Ru (P63/mmc), randomly placed Mo atoms on Ru sites, 6.2 per 100 lattice sites by GGA-PBEsol -> typical Mo–Mo NN distance 3.58 angstrom, typical distance d(Mo–Ru) to the closest Ru atom 2.63 angstrom, typical Ru–Ru NN distance 2.62 angstrom